DFT (LDA) predicts that the Bi_Si defect in trigonal ordered Ge0.875Si0.125 [P3m1] (1 out of 4) (remark: doubtful) has a substitution energy of 0.97 eV.

DFT-PBEsol gives the Zn_Ca defect (site 1 of 2) in monoclinic ordered CaW0.5Mo0.5O4 [C2] (1 out of 4) (remark: doubtful: it includes the strain energy of another functional's geometry) a substitution energy of 5.51 eV.

DFT-PBEsol predicts that the Se_S defect (5-fold site) in tetragonal Ba2CuHgS4 [P4/mmm] (1 out of 16) has a substitution energy of 0.09 eV.

DFT-PBEsol gives the Cl_I defect in cubic double perovskite Ba2AgO6I (1 out of 4) a substitution energy of 5.45 eV.

PW91 gives the Sn_Sb defect in zinc-blende gallium(III) antimonide (1 out of 16) (remark: doubtful: it includes the strain energy of another functional's geometry) a substitution energy of 0.53 eV.

rSCAN gives the As_S defect (next to 3 Cr) in trigonal WCrS2Se2 [P3m1] (1 out of 8) (remark: doubtful: it includes the strain energy of another functional's geometry) a substitution energy of 1.43 eV.

WC predicts that the Ge_Ga defect in trigonal ordered In0.5Ga0.5As [P3m1] (-1.5% (0001) epitaxial strain, dopant fraction 1/9) (remark: doubtful: it includes the strain energy of another functional's geometry) has a substitution energy of 1.04 eV.

WC gives the Sn_In defect in tetragonal thallium indium selenide (1 out of 8) (remark: doubtful: it includes the strain energy of another functional's geometry) a substitution energy of 0.92 eV.

SCAN predicts that S substituting for Se in Se [Pm-3m] (1 in 64) (remark: doubtful: it includes the strain energy of another functional's geometry) has a substitution energy of 0.64 eV.

PBE+D3(BJ) gives the Hg_Ga defect (site 2 of 2) in tetragonal ordered Ga0.75Al0.25As [P-4m2] (+1% (001) epitaxial strain, dopant fraction 1/12) (remark: doubtful: it includes the strain energy of another functional's geometry) a substitution energy of 1.54 eV.

PET-OMat-S (machine-learned potential) predicts that W substituting for Mo in MoRu [P-6m2] (1 in 18) has a substitution energy of 0.07 eV.

DFT-PBEsol predicts that the P_As defect (next to 3 Al and 1 In) in orthorhombic InAl2As3 [C222] (1 out of 12) has a substitution energy of -0.18 eV.